Calculated properties

## ordered Sn0.5Ge0.5Bi2Se4 (No. 160)
GGA-PBEsol results
mass density: 6.356 g/cm3
mean distance to the closest neighbouring atom: 2.776 Å
a-axis lattice constant: 8.504 Å
c lattice constant: 20.76 Å
first-shell ⟨d⟩ at the Bi site: 2.912 Å

## Sn4Cu2In (No. 166)
r2SCAN meta-GGA results
mass density: 7.397 g/cm3
mean distance to the closest neighbouring atom: 2.754 Å
a-axis lattice constant: 4.470 Å
c lattice constant: 27.90 Å
In-site bond length averaged over the 8 nearest neighbours: 3.032 Å

## PdPt (Cmmm)
r2SCAN meta-GGA results
mass density: 16.38 g/cm3

## Pb3SeTe2 (No. 71)
r2SCAN meta-GGA results
mass density: 8.002 g/cm3
mean distance to the closest neighbouring atom: 3.163 Å
a-axis lattice constant: 4.531 Å
lattice constant b: 6.434 Å
c lattice constant: 13.61 Å
Pb-site bond length averaged over the 6 nearest neighbours: 3.211 Å

## AgTa (No. 129)
r2SCAN meta-GGA results
mass density: 13.57 g/cm3
mean distance to the closest neighbouring atom: 2.792 Å
a-axis lattice constant: 3.400 Å
c lattice constant: 6.114 Å
Ag-site bond length averaged over the 14 nearest neighbours: 3.039 Å

## AlGa2B2As5 (No. 160), ordered, space group R3m, 30% unlike pairs
HSE06 hybrid DFT results
mass density: 4.909 g/cm3
mean distance to the closest neighbouring atom: 2.237 Å
a-axis lattice constant: 3.758 Å
c lattice constant: 93.37 Å

## Hg2Pd5Mg (No. 139)
r2SCAN meta-GGA results
mass density: 12.15 g/cm3
mean distance to the closest neighbouring atom: 2.759 Å
a-axis lattice constant: 4.293 Å
c lattice constant: 14.21 Å
Hg-site bond length averaged over the 12 nearest neighbours: 2.902 Å

## Au3Co3Mn2 (No. 47)
GGA-PBEsol results
mass density: 13.51 g/cm3
mean distance to the closest neighbouring atom: 2.610 Å
a-axis lattice constant: 3.789 Å
lattice constant b: 3.794 Å
c lattice constant: 7.503 Å
Co-site bond length averaged over the 12 nearest neighbours: 2.656 Å

## C8H8I4 (No. 14)
HSE06+D3 results
mass density: 3.173 g/cm3
mean distance to the closest neighbouring atom: 1.341 Å
a-axis lattice constant: 6.971 Å
lattice constant b: 13.34 Å
c lattice constant: 8.866 Å
angle between the a and c axes of the conventional cell: 129.0 deg

## RbInS2 (R-3m)
GGA-PBEsol results
mass density: 4.425 g/cm3
mean distance to the closest neighbouring atom: 2.808 Å
a-axis lattice constant: 3.906 Å
c lattice constant: 22.53 Å
In-site bond length averaged over the 6 nearest neighbours: 2.659 Å

## selenium dioxide (SeO2) (No. 136)
rev-vdW-DF2 results
mass density: 5.113 g/cm3
mean distance to the closest neighbouring atom: 2.040 Å
a-axis lattice constant: 4.773 Å
c lattice constant: 3.164 Å
d_min(Se–any atom): 2.040 Å
observed: SeO2 (selenolite, P42/mbc): density = 4.162 g/cm³

## CoMoSi4 (No. 166)
r2SCAN meta-GGA results
mass density: 5.258 g/cm3
mean distance to the closest neighbouring atom: 2.329 Å
a-axis lattice constant: 3.635 Å
c lattice constant: 44.25 Å
Mo-site bond length averaged over the 8 nearest neighbours: 2.608 Å